Calculated properties

Q: What does PBEsol give for Fe6 Ir2 Pd1 Pt1 in P4mm (remark: not the ground state)?
A: The electronic density of states near the Fermi level (within about 0.2 eV) is 1.034 states/eV per atom, the DOS spin polarization near EF is 6.89 % and the maximum site-projected spin moment is 2.711 μ_B.

Q: What does OFR2 give for Co3 Cu1 Ni4 in P4/mmm (remark: doubtful: it includes the strain energy of another functional's geometry)?
A: The formation enthalpy is 0.00 eV atom⁻¹.

Q: What does r2SCAN give for Bi2 O2 Se3 Sr2 in C2/m?
A: The conduction-band effective mass is 0.34 m_e.

Task: estimate the MACE-MPA-0 (machine-learned potential) result for Mo1 S6 Se2 Sn3 in C2/m.
Answer: formation enthalpy -0.38 eV atom⁻¹